Computed values

PET-MAD-S 1.6 (machine-learned potential) gives lead zirconate (PbZrO₃) (space group Pm3̄m, cubic) (at p = 5 GPa) a Hill-averaged shear modulus GH of 90.33 GPa, an E_VRH of 234.0 GPa, a C11 of 367.6 GPa, a C12 of 102.1 GPa, a C44 of 69.50 GPa and a VRH Poisson's ratio of 0.295. Measurements on PbZrO3 (cubic perovskite, Pm-3m) at ambient pressure find a C11 of 212.3 GPa (single crystal, paraelectric phase, about 151 K above the antiferroelectric transition, Brillouin light scattering) and a C44 of 71.3 GPa (single crystal, paraelectric phase, about 151 K above the antiferroelectric transition, Brillouin light scattering).

PET-OMat-S (machine-learned potential) gives Sr₄P₃ (space group I4̄3d, cubic) a Hill-averaged shear modulus GH of 19.12 GPa, an E_VRH of 49.16 GPa, a C11 of 78.98 GPa, a C12 of 17.77 GPa and a C44 of 13.82 GPa.